## acetic acid adsorbed on hydroxylated hexagonal La2O3(0001), with 10.0 OH per nm², coverage 0.83 per nm², intact
r2SCAN+rVV10 results
remark: one of several forms of this termination; the surface is metastable, as it has a lower form; at best metastable, as a reacted form is lower in r2SCAN+rVV10; a bond of the surface opens
shortest O_ads–La_surf bond distance: 2.55 angstrom
shortest C_ads–O_surf bond distance: 1.54 angstrom
minimum H···O distance of the O–H···O hydrogen bonds donated by the adsorbate: 1.57 angstrom
largest Δd(C-O) on adsorption: 0.127 angstrom
largest Δd(O-H) on adsorption: 0.041 angstrom
largest adsorption-induced change in C-C bond length: 0.030 angstrom